Task: estimate the DFT (r2SCAN) result for LiZrPtGa intermetallic (space group F4̄3m, no. 216) (remark: doubtful).
Answer: direction-averaged hole mass m_h (harmonic mean) 0.717 m_0

Q: What does hybrid DFT (HSE06) give for strontium nitride fluoride (space group Fd3̄m, no. 227) (remark: doubtful)?
A: The direction-averaged hole mass m_h (harmonic mean) is 5.043 m_0.

Task: estimate the DFT (PBEsol) result for Ba₃InO₄F (space group I4/mcm, no. 140) (remark: doubtful).
Answer: direction-averaged hole mass m_h (harmonic mean) 2.311 m_0

Task: estimate the vdW-DF3-opt2 result for C₁₂H₁₂Cl₄N₂Pd (space group P1̄, no. 2) (remark: doubtful).
Answer: direction-averaged hole mass m_h (harmonic mean) 2.699 m_0